Calculated properties

We ran HSE06+D3 on C14H24Sn2 in No. 12 and found that its calculated density is 1.635 g/cm3, its mean nearest-neighbor separation is 1.145 angstrom, its lattice constant a is 14.60 angstrom, its unit-cell parameter b is 10.93 angstrom, its lattice constant c is 5.740 angstrom and its angle between the a and c axes of the conventional cell is 107.5 deg.

When cubic KCdF3 in Pm-3m is calculated with HSE06, the calculated density is 3.988 g/cm3, the mean nearest-neighbor separation is 2.397 angstrom, the lattice constant a is 4.428 angstrom and the avg. NN distance at the K site (12 neighbors) is 3.131 angstrom.

When Hf6MnAs2 in P-62m is calculated with r2SCAN, the calculated density is 12.46 g/cm3, the mean nearest-neighbor separation is 2.727 angstrom, the lattice constant a is 7.381 angstrom, the lattice constant c is 3.602 angstrom and the first-shell ⟨d⟩ at the Hf site is 3.026 angstrom.

When TaRuPd4 in F-43m is calculated with r2SCAN, the calculated density is 12.57 g/cm3, the mean nearest-neighbor separation is 2.691 angstrom, the lattice constant a is 7.204 angstrom and the avg. NN distance at the Pd site (6 neighbors) is 2.547 angstrom.

We ran HSE06 on Ca2HfTiO6 in P4/mcc and found that its calculated density is 5.569 g/cm3, its mean nearest-neighbor separation is 2.065 angstrom, its lattice constant a is 5.476 angstrom and its lattice constant c is 8.005 angstrom.

We ran HSE06 on CsRbNiF5 in No. 44 and found that its calculated density is 3.671 g/cm3, its mean nearest-neighbor separation is 2.122 angstrom, its lattice constant a is 6.232 angstrom, its unit-cell parameter b is 6.435 angstrom, its lattice constant c is 8.392 angstrom and its first-shell ⟨d⟩ at the F site is 1.812 angstrom.

When LaSiNbO6 in No. 163 is calculated with HSE06, the calculated density is 5.247 g/cm3, the mean nearest-neighbor separation is 1.888 angstrom, the lattice constant a is 5.025 angstrom, the lattice constant c is 10.30 angstrom and the avg. NN distance at the Si site (6 neighbors) is 1.795 angstrom.

When ZrTaPt8 in No. 65 is calculated with r2SCAN, the calculated density is 19.06 g/cm3, the mean nearest-neighbor separation is 2.804 angstrom, the lattice constant a is 3.981 angstrom, the unit-cell parameter b is 20.15 angstrom, the lattice constant c is 3.981 angstrom and the avg. NN distance at the Pt site (12 neighbors) is 2.830 angstrom.

When TiPtSe2Te2 in No. 8 is calculated with r²SCAN+rVV10, the calculated density is 7.435 g/cm3, the mean nearest-neighbor separation is 2.546 angstrom, the lattice constant a is 13.84 angstrom, the unit-cell parameter b is 3.748 angstrom, the lattice constant c is 6.311 angstrom and the angle between the a and c axes of the conventional cell is 116.5 deg.

When TiCoCu in No. 107 is calculated with PBEsol, the calculated density is 7.642 g/cm3, the mean nearest-neighbor separation is 2.491 angstrom, the lattice constant a is 3.036 angstrom, the lattice constant c is 8.032 angstrom and the shortest interatomic distance involving Cu is 2.549 angstrom.

We ran PBEsol on SrCr2O5 in P21/m and found that its calculated density is 4.471 g/cm3, its mean nearest-neighbor separation is 1.844 angstrom, its lattice constant a is 4.936 angstrom, its unit-cell parameter b is 3.823 angstrom, its lattice constant c is 10.69 angstrom and its angle between the a and c axes of the conventional cell is 90.03 deg.

We ran r2SCAN on RhIn3 in Cmcm (at 4 GPa) and found that its calculated density is 9.309 g/cm3, its mean nearest-neighbor separation is 2.740 angstrom and its shortest interatomic distance involving Rh is 2.728 angstrom.

We ran PBEsol on V2NiAl2B2 in No. 65 and found that its calculated density is 5.313 g/cm3, its mean nearest-neighbor separation is 2.153 angstrom, its lattice constant a is 2.958 angstrom, its unit-cell parameter b is 16.61 angstrom, its lattice constant c is 3.004 angstrom and its avg. NN distance at the V site (6 neighbors) is 2.216 angstrom.

We ran r2SCAN on Pt3NiZn in Cmcm (spins alternating (001) planes) and found that its calculated density is 16.82 g/cm3 and its mean nearest-neighbor separation is 2.624 angstrom.

When Hf2Sn3S2Se8 in No. 156 is calculated with r²SCAN+D3(BJ), the calculated density is 6.188 g/cm3, the mean nearest-neighbor separation is 2.657 angstrom, the lattice constant a is 3.764 angstrom and the avg. NN distance at the Hf site (6 neighbors) is 2.642 angstrom.

We ran PBEsol on CePtGa2 in Cmcm and found that its calculated density is 10.68 g/cm3, its mean nearest-neighbor separation is 2.698 angstrom, its lattice constant a is 4.472 angstrom, its unit-cell parameter b is 10.05 angstrom, its lattice constant c is 6.568 angstrom and its avg. NN distance at the Ga site (12 neighbors) is 3.001 angstrom.

We ran r2SCAN on TaNbZr2Ti4As4 in Amm2 and found that its calculated density is 7.756 g/cm3, its mean nearest-neighbor separation is 2.684 angstrom, its lattice constant a is 5.308 angstrom, its unit-cell parameter b is 5.303 angstrom, its lattice constant c is 14.41 angstrom and its avg. NN distance at the Ta site (5 neighbors) is 2.731 angstrom.

We ran PBEsol on Lu4FeZn3 in No. 123 and found that its calculated density is 10.30 g/cm3, its mean nearest-neighbor separation is 2.895 angstrom, its lattice constant a is 3.325 angstrom, its lattice constant c is 13.88 angstrom and its first-shell ⟨d⟩ at the Lu site is 3.058 angstrom.

We ran HSE06 on K2CaSnSe4 in No. 10 and found that its calculated density is 3.978 g/cm3, its mean nearest-neighbor separation is 2.895 angstrom, its lattice constant a is 7.250 angstrom, its unit-cell parameter b is 4.171 angstrom, its lattice constant c is 7.991 angstrom and its angle between the a and c axes of the conventional cell is 107.2 deg.

When Sc2GeSe in No. 69 is calculated with r2SCAN, the calculated density is 4.792 g/cm3, the mean nearest-neighbor separation is 2.722 angstrom, the lattice constant a is 7.783 angstrom, the unit-cell parameter b is 11.01 angstrom and the lattice constant c is 15.62 angstrom.

We ran r2SCAN on V2Mn3CoSn2 in R3m and found that its calculated density is 8.896 g/cm3, its mean nearest-neighbor separation is 2.540 angstrom, its lattice constant a is 4.205 angstrom, its lattice constant c is 20.59 angstrom and its avg. NN distance at the Sn site (8 neighbors) is 2.575 angstrom.

We ran r2SCAN on B2In3N4P in I-4m2 and found that its calculated density is 5.937 g/cm3, its mean nearest-neighbor separation is 1.979 angstrom, its lattice constant a is 3.222 angstrom, its lattice constant c is 24.42 angstrom and its avg. NN distance at the In site (4 neighbors) is 2.129 angstrom.

We ran PBEsol on NiPSiO in No. 26 and found that its calculated density is 3.893 g/cm3, its mean nearest-neighbor separation is 1.911 angstrom, its lattice constant a is 3.579 angstrom, its unit-cell parameter b is 7.649 angstrom, its lattice constant c is 4.168 angstrom and its avg. NN distance at the Ni site (5 neighbors) is 2.321 angstrom.

When InGa2Sb3N6 in No. 38 is calculated with r2SCAN, the calculated density is 6.317 g/cm3, the mean nearest-neighbor separation is 2.065 angstrom, the lattice constant a is 4.399 angstrom, the unit-cell parameter b is 3.318 angstrom, the lattice constant c is 25.34 angstrom and the first-shell ⟨d⟩ at the Sb site is 2.269 angstrom.

We ran HSE06 on Ca2Sb3AsP2 in P1 and found that its calculated density is 4.553 g/cm3, its mean nearest-neighbor separation is 2.553 angstrom, its lattice constant a is 4.766 angstrom, its unit-cell parameter b is 7.063 angstrom and its lattice constant c is 7.414 angstrom.

We ran r2SCAN on Y2PbSi in No. 38 and found that its calculated density is 6.751 g/cm3, its mean nearest-neighbor separation is 2.933 angstrom, its lattice constant a is 4.125 angstrom, its unit-cell parameter b is 4.416 angstrom, its lattice constant c is 11.15 angstrom and its avg. NN distance at the Pb site (2 neighbors) is 2.880 angstrom.

When NbAl4 in I4/m is calculated with r2SCAN, the calculated density is 4.159 g/cm3, the mean nearest-neighbor separation is 2.719 angstrom, the lattice constant a is 6.549 angstrom, the lattice constant c is 3.739 angstrom and the avg. NN distance at the Nb site (12 neighbors) is 2.822 angstrom.

When SnCd3SeTe3 in R3m is calculated with r2SCAN, the calculated density is 5.278 g/cm3, the mean nearest-neighbor separation is 2.809 angstrom, the lattice constant a is 4.664 angstrom, the lattice constant c is 45.97 angstrom and the avg. NN distance at the Sn site (4 neighbors) is 2.946 angstrom.

When PtCuGaMg in No. 216 is calculated with r2SCAN, the calculated density is 10.12 g/cm3, the mean nearest-neighbor separation is 2.659 angstrom, the lattice constant a is 6.141 angstrom and the avg. NN distance at the Mg site (8 neighbors) is 2.659 angstrom.

When LiPtPd2 in No. 123 is calculated with r2SCAN, the calculated density is 12.10 g/cm3, the mean nearest-neighbor separation is 2.712 angstrom, the lattice constant a is 3.872 angstrom, the lattice constant c is 3.797 angstrom and the avg. NN distance at the Li site (12 neighbors) is 2.720 angstrom.

We ran r2SCAN on B3Al4As6Bi in Imm2 and found that its calculated density is 4.798 g/cm3, its mean nearest-neighbor separation is 2.292 angstrom, its lattice constant a is 3.734 angstrom, its unit-cell parameter b is 3.805 angstrom, its lattice constant c is 38.92 angstrom and its avg. NN distance at the Bi site (2 neighbors) is 2.366 angstrom.

When Y3Pt4As4 in No. 71 is calculated with r2SCAN, the calculated density is 10.31 g/cm3, the mean nearest-neighbor separation is 2.587 angstrom, the lattice constant a is 4.025 angstrom, the unit-cell parameter b is 4.294 angstrom, the lattice constant c is 25.10 angstrom and the first-shell ⟨d⟩ at the Pt site is 2.515 angstrom.